{"formula": "BuPO3H2 adsorbed on hydroxylated anatase TiO2(001), with 4.7 terminal OH per nm²", "case": "coverage 0.78 per nm², intact", "xc": "r²SCAN+rVV10", "remark": "the real surface's reconstruction is left out", "surface preparation energy (distortion to the adsorption geometry) [eV]": 1.51, "ΔE_def of the adsorbate [eV]": 0.79, "E_int between the deformed adsorbate and surface [eV]": -4.07, "nonlocal correlation contribution to the adsorption energy (dispersion) [eV]": -0.48}
{"formula": "EtNH2 adsorbed on bare TiN(100)", "case": "coverage 0.86 per nm², intact", "xc": "r²SCAN+rVV10", "surface preparation energy (distortion to the adsorption geometry) [eV]": 0.07, "ΔE_def of the adsorbate [eV]": 0.01, "E_int between the deformed adsorbate and surface [eV]": -1.23, "nonlocal correlation contribution to the adsorption energy (dispersion) [eV]": -0.27}